trigonal VCrMo2N4 in #164, 1 + 1 superlattice / PBEsol (remark: doubtful) / E_form: -1.05 eV atom⁻¹
hexagonal ZrMoN2 in #187 / PBE / volume: 12.9 Å³ per atom
AlVSe4 in P2/m / HSE06 / magnetic moment: 0.09 μB/atom
molybdenum(IV) sulfide (MoS2), freestanding sheet, two layers, parallel, S over S / LDA / electron affinity χ: 4.37 eV
cadmium dichloride (CdCl2), freestanding sheet, two layers, turned 180°, Cl over a deeper Cl / PBEsol+D3 / VBM depth below vacuum: 8.05 eV
InGaSSe, freestanding sheet, two layers, parallel, S over Se / r2SCAN+D3(BJ) (remark: doubtful) / VBM depth below vacuum: 5.59 eV
monoclinic Si3Ge3Sn2 in #7, 2 + 2 superlattice / r2SCAN / E_form: 0.12 eV atom⁻¹
gallium monotelluride (GaTe), freestanding sheet, two layers, parallel, Te over Ga / PBE+D3 / interlayer binding energy of the bilayer: 0.258 J/m2